Compound  Space group  Case  Theory  Remark  Result
ordered AlP0.8As0.2  I-4m2, No. 119  pressure: 1 GPa  r2SCAN meta-GGA  -  lowest optical phonon at the zone centre (negative if imaginary) 94.21 cm⁻¹; mean lattice thermal conductivity at 300 K 55.07 W/(m K); lattice thermal conductivity across the c axis at 300 K 65.49 W/(m K); mean lattice thermal conductivity at 300 K with a single isotope of each element 55.07 W/(m K)
MgAl2SeS2Te  P1  -  DFT-LDA  doubtful: it includes the strain energy of another functional's geometry  formation energy -1.00 eV/atom
CuAu-ordered Ga0.5Al0.5As  -  -  PET-OMat-S (machine-learned potential)  -  volume 23.7 Å³/atom
Bi2CuRuO6  R3, No. 146  -  r2SCAN meta-GGA  not the ground state; doubtful: this method may have relaxed the cell to another structure than the given one; without LO-TO splitting  highest zone-center phonon frequency 585 cm-1